Simulation summary

Within MS-B86bl, As2 La4 O4 P2 Pd1 Pt3 in Fmm2 (remark: doubtful: it includes the strain energy of another functional's geometry) is found to have a ΔE_mix vs. P4mm La2Pd2PAsO2 and P4mm La2Pt2PAsO2 of -6.031 meV atom⁻¹.